Calculated properties

EAM (force field) gives rhombohedral Co5 Fe1 Pd1 [R3m] a compression modulus of 168 GPa.
GGA-PBEsol predicts that rhombohedral Ga3 Pt3 Sc1 [R-3] has a compression modulus of 159 GPa.
PET-OMat-S (machine-learned potential) predicts that NiAl2O4 spinel has a compression modulus of 186 GPa.
HSE gives tetragonal As4 Cd1 Ga2 Si1 [I-42m] a compression modulus of 71 GPa.
PET-OMAD-S (machine-learned potential) predicts that monoclinic Ba2 Sn1 Te3 [C2/c] has a compression modulus of 29 GPa.
EAM (force field) predicts that tetragonal Ag4 Al1 [I4/m] has a compression modulus of 98 GPa.
PET-MAD-S 1.6 (machine-learned potential) gives WPd12 [Im-3] a compression modulus of 168 GPa.
GGA-PBEsol predicts that orthorhombic Hg3 S1 Se2 [Cmc2_1] has a compression modulus of 54 GPa.
HSE gives orthorhombic Ir1 Ta4 W3 [Pmmm] a compression modulus of 275 GPa.
GGA-PBEsol predicts that CdSnAsSb [I212121] has a compression modulus of 48 GPa.
PET-OMat-S (machine-learned potential) gives hexagonal Ga3 Ir2 Rh1 Zr3 [P-62m] a compression modulus of 155 GPa.
PET-OMat-S (machine-learned potential) predicts that Hf3ZrCo4Zn2 [C2] has a compression modulus of 145 GPa.
PET-OMat-S (machine-learned potential) predicts that monoclinic Al4 Fe3 [C2/m] has a compression modulus of 127 GPa.
GGA-PBEsol predicts that RhCu5 [Cmmm] has a compression modulus of 185 GPa.
HSE gives rhombohedral As1 Cu3 K1 P1 Rb2 [R3m] a compression modulus of 22 GPa.
PET-OMat-S (machine-learned potential) predicts that Mo2IrCo [P4/mmm] has a compression modulus of 274 GPa.